Calculated properties

formula & space group & functional & result \\
\hline
Nb₂Pd₉Ga & P4/mmm, tetragonal & r²SCAN & number of 4p electrons per gallium atom in filled states 2.1; occupied Ga 4p band centre relative to EF -4.16 eV \\
TaN & I4₁md, tetragonal & r2SCAN shifted to the HSE06 gap & calculated onset–gap separation (E_onset − E_gap) 0.42 eV; direct absorption onset at α = 10 μm⁻¹ 1.75 eV; α at 589 nm (direct transitions only) 19 per μm; η_max of an ideal 0.5 μm thick solar cell (direct transitions only) 20.3 % \\